First-principles data

Crystal  System  Theory  net adsorbate charge (Bader partitioning of the electron density) [e]  ΔΦ (after minus before adsorption) [eV]  Maximum harmonic vibrational wavenumber of the adsorbate [cm-1]
Rh(acac)(CO)₂ on the Zn-precovered Rh(111) slab, 15.9 Zn nm⁻²  1.57 nm² cell, acac: acetylacetonate  rev-vdW-DF2  -0.13  -0.45  3108